Fe3Pd4Ni [No. 139]; HSE12 (remark: doubtful: the cells may be in different spin or electronic states, so their differences needn't come from the stated change); density of states within about 0.4 eV of the Fermi level: 0.311 states/eV per atom; spin polarisation near the Fermi level: -39.92 %; largest spin moment on one atom: 3.642 μB
HfGa2 [No. 191]; TM; density of states within about 0.4 eV of the Fermi level: 0.211 states/eV per atom
NbSeS [No. 12]; optB88-vdW; density of states within about 0.4 eV of the Fermi level: 0.549 states/eV per atom
InSb2 [No. 191]; LDA; density of states within about 0.4 eV of the Fermi level: 0.503 states/eV per atom
Cu3Ni3C2 [No. 148], m/n superlattice, m = 2, n = 2; r²SCAN (remark: doubtful: the average over energy may be far from the value at the Fermi level itself, and can even change the other way); density of states within about 0.4 eV of the Fermi level: 0.407 states/eV per atom
HfTiGe4 [Amm2]; PBEsol; density of states within about 0.4 eV of the Fermi level: 0.355 states/eV per atom
MnFeCo6Ga4 [No. 65], m/n superlattice, m = 1, n = 1; SCAN+rVV10; density of states within about 0.4 eV of the Fermi level: 0.547 states/eV per atom; spin polarisation near the Fermi level: -4.15 %; largest spin moment on one atom: 3.285 μB
NbIr3 [No. 194]; PBEsol; density of states within about 0.4 eV of the Fermi level: 0.409 states/eV per atom
Cs2Cd2PBi [No. 99]; LDA; density of states within about 0.4 eV of the Fermi level: 0.117 states/eV per atom
MoNi3Cu2Pd2 [No. 6], m/n superlattice, m = 2, n = 2; r²SCAN; density of states within about 0.4 eV of the Fermi level: 0.922 states/eV per atom
A15 W3Si; r2SCAN+D3(BJ)-ATM+SOC; density of states within about 0.4 eV of the Fermi level: 0.417 states/eV per atom
TiCo2AsP [No. 164], m/n superlattice, m = 2, n = 2; mBEEF (remark: doubtful: the average over energy may be far from the value at the Fermi level itself, and can even change the other way); density of states within about 0.4 eV of the Fermi level: 0.725 states/eV per atom